Computed values

Crystal & Space group & Case & Theory & Remark & Result \\
\hline
beta-Si3N4 & P63/m & interstitial O, net spin 1 μB at charge -1 and 0 μB at charge -2 & DD-r2SCAN & one charge is never the lowest (negative U); such values missed their lab check & energy released on relaxing charge state -1 from the equilibrium geometry of charge state -2 to its own 1.33 eV; energy released on relaxing charge state -2 from the equilibrium geometry of charge state -1 to its own 2.25 eV \\
monoclinic hafnium dioxide & - & Sr at the Hf position, net magnetization 0 μB (q = 0), 1 μB (q = -1), metastable geometry for q = 0 & DD-r2SCAN & one charge is never the lowest (negative U); from an extrapolated curve; such values missed their lab check & energy released on relaxing charge state 0 from the equilibrium geometry of charge state -1 to its own 2.43 eV; Huang–Rhys factor on the q = 0 potential energy surface, starting from the q = -1 structure 53 \\
silicon (Si) & - & complex formed by an O interstitial and a substitutional Se atom, N↑ − N↓ equivalent to 1 μB at q = +1 and 0 μB at q = 0 & HSE06 & such values missed their lab check & energy released on relaxing charge state +1 from the equilibrium geometry of charge state 0 to its own 0.02 eV; Huang–Rhys factor on the q = +1 potential energy surface, starting from the q = 0 structure 0.78; effective phonon energy at charge +1, +1/0 configuration coordinate 29 meV; energy released on relaxing charge state 0 from the equilibrium geometry of charge state +1 to its own 0.02 eV; Huang–Rhys factor on the q = 0 potential energy surface, starting from the q = +1 structure 0.76; effective phonon energy at charge 0, +1/0 configuration coordinate 28 meV \\
α-quartz silicon dioxide & - & vacant Si site, net magnetization 0 μB (q = 0), 1 μB (q = -1), metastable geometry for q = -1 & r2SCAN & a lower electronic state was found; one charge is never the lowest (negative U); from an extrapolated curve; such values missed their lab check & energy released on relaxing charge state -1 from the equilibrium geometry of charge state 0 to its own 3.90 eV \\
4H-SiC & P63mc & Co on Si's site, on the hexagonal site of Si, net spin 1 μB at charge 0 and 2 μB at charge -1, in a metastable form at charge -1 & HISS & such values missed their lab check & energy released on relaxing charge state 0 from the equilibrium geometry of charge state -1 to its own 0.33 eV; Huang–Rhys factor on the q = 0 potential energy surface, starting from the q = -1 structure 5.1; effective phonon energy at charge 0, 0/-1 configuration coordinate 56 meV; energy released on relaxing charge state -1 from the equilibrium geometry of charge state 0 to its own 0.35 eV; Huang–Rhys factor on the q = -1 potential energy surface, starting from the q = 0 structure 5.2; effective phonon energy at charge -1, 0/-1 configuration coordinate 60 meV \\
gallium(III) nitride (GaN) & - & Ru at the Ga position, N↑ − N↓ equivalent to 1 μB at q = +2 and 0 μB at q = +1 & HISS & such values missed their lab check & energy released on relaxing charge state +2 from the equilibrium geometry of charge state +1 to its own 0.53 eV; Huang–Rhys factor on the q = +2 potential energy surface, starting from the q = +1 structure 9.1; effective phonon energy at charge +2, +2/+1 configuration coordinate 52 meV; energy released on relaxing charge state +1 from the equilibrium geometry of charge state +2 to its own 0.55 eV; Huang–Rhys factor on the q = +1 potential energy surface, starting from the q = +2 structure 9.3; effective phonon energy at charge +1, +2/+1 configuration coordinate 53 meV \\
InGaZnO4 & P2/m & P on O's site, with its cations ordered, on the O site with 2 Ga + 2 Zn neighbours at a mean 2.03 Å, net spin 1 μB at charge 0 and 0 μB at charge -1, in a metastable form at charge -1 & r2SCAN & one charge is never the lowest (negative U); such values missed their lab check & energy released on relaxing charge state 0 from the equilibrium geometry of charge state -1 to its own 0.85 eV; Huang–Rhys factor on the q = 0 potential energy surface, starting from the q = -1 structure 41; effective phonon energy at charge 0, 0/-1 configuration coordinate 16 meV; energy released on relaxing charge state -1 from the equilibrium geometry of charge state 0 to its own 0.79 eV; Huang–Rhys factor on the q = -1 potential energy surface, starting from the q = 0 structure 37; effective phonon energy at charge -1, 0/-1 configuration coordinate 16 meV \\
magnesia (MgO) & - & S at the O position, N↑ − N↓ equivalent to 1 μB at q = +1 and 0 μB at q = 0 & HSE06 & such values missed their lab check & energy released on relaxing charge state +1 from the equilibrium geometry of charge state 0 to its own 0.84 eV; Huang–Rhys factor on the q = +1 potential energy surface, starting from the q = 0 structure 13; effective phonon energy at charge +1, +1/0 configuration coordinate 51 meV; energy released on relaxing charge state 0 from the equilibrium geometry of charge state +1 to its own 1.00 eV; Huang–Rhys factor on the q = 0 potential energy surface, starting from the q = +1 structure 15; effective phonon energy at charge 0, +1/0 configuration coordinate 58 meV \\